Calculations on a sheet of monoclinic Ga5InSe5S (No. 8) (2-layer stack) with HSE06+D3 yield a cleavage energy of 0.20 J m⁻².
With r2SCAN+D3(BJ), we obtain for a sheet of Zr2TiSn2Se10 (C2/m) (2 layers) a cleavage energy of 0.35 J m⁻².
Calculations on a sheet of V2Sn2S5Se3 (Cm) (1 layer) with r2SCAN+D3(BJ) yield a cleavage energy of 0.34 J m⁻².
Calculations on a sheet of 14H polytype of PbI2 (3-layer stack) with r2SCAN+rVV10+SOC yield a cleavage energy of 0.20 J m⁻².
Calculations on a sheet of monoclinic MoWSSe3 (No. 11) (4-layer stack) with rVV10 yield a cleavage energy of 0.49 J m⁻².
Calculations on a sheet of monoclinic NbZr2Se6 (No. 12) (1 ML) with r2SCAN+D3(BJ) yield a cleavage energy of 0.36 J m⁻².
Calculations on a sheet of rhombohedral Sc2PTe2 (No. 166) (3-layer stack) with rVV10 yield a cleavage energy of 0.47 J m⁻².
With rev-vdW-DF2, we obtain for a sheet of rhombohedral InGe6Te8 (No. 148) (1 ML) a cleavage energy of 0.38 J m⁻².
Calculations on a sheet of monoclinic SnTiHf2S8 (No. 12) (1 ML) with rVV10 yield a cleavage energy of 0.36 J m⁻².
With HSE06+D3, we obtain for a sheet of triclinic ZrS2IBr (No. 2) (1 ML) a cleavage energy of 0.16 J m⁻².
With r2SCAN+rVV10, we obtain for a sheet of monoclinic Mo3TaSe8 (No. 6) (1 ML) a cleavage energy of 0.40 J m⁻².
Calculations on a sheet of hexagonal AsSeCl (No. 186) (5-layer stack) with r2SCAN+D3(BJ) yield a cleavage energy of 0.49 J m⁻².
With rVV10, we obtain for a sheet of monoclinic Sn3Ti2S6Se4 (No. 12) (2-layer stack) a cleavage energy of 0.37 J m⁻².
With DFT (LDA), we obtain for a sheet of monoclinic ZrTeSe4 (No. 10) (2-layer stack) a cleavage energy of 0.27 J m⁻².
With r2SCAN+D3(BJ), we obtain for a sheet of hexagonal ZrSe2 (No. 187) (5-layer stack) a cleavage energy of 0.65 J m⁻².
Calculations on a sheet of ZrBrCl (P21/m) (1 layer) with PET-OMat-S+D3(BJ) (machine-learned potential) yield a cleavage energy of 0.32 J m⁻².
With r2SCAN+rVV10+SOC, we obtain for a sheet of Ge2SnF8 (C2/m) (2 layers) a cleavage energy of 0.24 J m⁻².
With HSE06+D3, we obtain for a sheet of trigonal Y2GeCl2 (No. 164) (1 ML) a cleavage energy of 0.17 J m⁻².
Calculations on a sheet of HfBiTe (R-3m) (1 layer) with r2SCAN+D3(BJ) yield a cleavage energy of 0.42 J m⁻².
With PET-OMat-S+D3(BJ) (machine-learned potential), we obtain for a sheet of monoclinic InBiTe3 (No. 11) (2-layer stack) a cleavage energy of 0.26 J m⁻².
With r2SCAN+D4, we obtain for a sheet of triclinic Bi2BaF12 (No. 2) (1 ML) a cleavage energy of 0.26 J m⁻².
With DFT (LDA), we obtain for a sheet of orthorhombic SnZrSe4 (No. 44) (2-layer stack) a cleavage energy of 0.25 J m⁻².
With r2SCAN+D3(BJ), we obtain for a sheet of trigonal ordered GaTe0.5Se0.5 (No. 156) (3-layer stack) a cleavage energy of 0.27 J m⁻².
With DFT (LDA), we obtain for a sheet of trigonal Mo2WO8 (No. 164) (1 ML) a cleavage energy of 0.57 J m⁻².